Computed values

tetragonal IrCr$_{4}$V$_{5}$ (space group P4/mmm)
functional: r2SCAN
density of states at the Fermi level: 0.64 per eV per atom

monoclinic AgPd$_{2}$Ca$_{2}$ (space group C2/c)
functional: r2SCAN
density of states at the Fermi level: 0.29 per eV per atom

Rb2LaNb2O7 (space group Cmcm)
functional: r2SCAN
density of states at the Fermi level: 0.10 per eV per atom

tetragonal PdMgCa$_{2}$Sr (space group P4/mmm)
functional: r2SCAN
density of states at the Fermi level: 0.57 per eV per atom